Simulation summary

Crystal, System, Functional, Remark, Zirconium-91 principal hyperfine coupling (smallest in magnitude) [MHz], Zirconium-91 principal hyperfine coupling (intermediate in magnitude) [MHz], Largest-magnitude principal value of the ⁹¹Zr hyperfine tensor [MHz]
baddeleyite (O2Zr), "Hf_Zr–N_O, charge +2, spin 1/2, on the O site with 3 Zr at a mean 2.09 Å, about C1 symmetry, nucleus: Zr with 7 O at 2.07 to 2.31 Å, 3.15 Å from the atom with the most spin", HSE06, the isotropic part is numerically unsure by about 3 MHz; the isotropic part lacks core polarization, -10.5, -10.6, -16.1